Simulation summary

At the ωB97M-V//r²SCAN+rVV10 with a CCSD(T) cluster correction level, the reaction Si2H6(g) + H* → Si2H5* + H2(g) (exchange with a surface group; the molecule's Si atom gives one of its own H atoms to the leaving group, and takes the surface's) at a surface Ge atom on H-covered Ge(001)-2×1 (2.56 nm² simulation cell) (remark: not checked against measurements) shows an adsorption energy before reaction (negative if bound) of -0.49 eV, a reaction energy (from the separated reactants to the separated products) of -0.50 eV, a reaction energy (from the separated reactants to the adsorbed products, before desorption) of -0.57 eV and a desorption energy of the gaseous product of 0.07 eV. According to r²SCAN+rVV10, the reaction O-Zr(NEtMe)3* + N2H4 → O-Zr(NEtMe)2(NHNH2)* + HNEtMe (co-reactant's ligand exchange; following O-H* + Zr(NEtMe)4 → O-Zr(NEtMe)3* + HNEtMe; the grafted Zr is bonded to one O and one OH of the surface) on α-cristobalite SiO2(101) with a single-silanol density of 4.9 nm⁻² (computational cell spanning 1.63 nm^2) (remark: not checked against measurements) has an adsorption energy before reaction (negative if bound) of -0.94 eV and a reaction energy (from the separated reactants to the separated products, at the best site found) of -0.33 eV. At the HSE06-D3(BJ)//r²SCAN+rVV10 level, the etch step (*N)2(*NH)SiH + HF(g) → (*N)2SiHF···*NH2 (HF adding across the Si-N back bond (to *NH)) on β-Si3N4(0001) with 6.0 Si-H and 6.0 NH per nm² (1.50 nm² cell) (remark: not checked against measurements) shows an adsorption energy before reaction (negative if bound) of -0.46 eV and a reaction energy (from the separated reactants to the product) of 0.08 eV.